DFT results

With HISS, we obtain for silicon dangling bond with two Si neighbors and one O neighbor, near the interface of a HfO$_{2}$/SiO$_{2}$ bilayer on Si(001) (0.6 Å into the Si from interface 1, the upper (001) face of Si against SiO2, total charge +1, reaction: Si-H + H in a bond of the channel → bare Si + H2) (remark: one path at one site in one model; the same calculation in HSE06 missed its lab check) a saddle-point energy measured from the separated neutral dangling bond, H$_{2}$ in vacuum and a hole at the valence band maximum of silicon of 0.32 eV and an E$_{FS}$ relative to isolated DB⁰ + H$_{2}$(g) + h⁺ at the Si VBM of -0.46 eV.
With HISS, we obtain for a Si dangling bond (backed by three Si, a centre of the Pb family) near the interface of Si$_{4}$O$_{5}$N$_{2}$ layer on Si(001) (0.9 Å into the Si from interface 1, total charge +1, reaction: among the atoms of Si-H + H in a bond of the channel, a step that breaks Si-H and Si-H and forms Si-Si and H-H) (remark: one path at one site in one model; a more direct path may be much lower; the H2 is bound to the site; the same calculation in HSE06 missed its lab check) a saddle-point energy measured from the separated neutral dangling bond, H$_{2}$ in vacuum and a hole at the valence band maximum of silicon of 0.35 eV.